r2SCAN on r2SCAN+rVV10 geometries gives a slab model of the orthorhombic Pca21 HfO2 (001) surface (free-standing, 6 cation layers) (polar axis c, 1×2 cell, with 2 × (OH⁻ added on the positive face and H⁺ added on the negative face), doped with 1 N for O and 1 F for O per 52 Å² cell, dopants in the outermost cation layer at the polarization's positive face) (remark: not checked against measurements; includes a lasting rearrangement of the host) a solution energy (taking up HF and NH3 and giving off H2O) of 0.662 eV per N.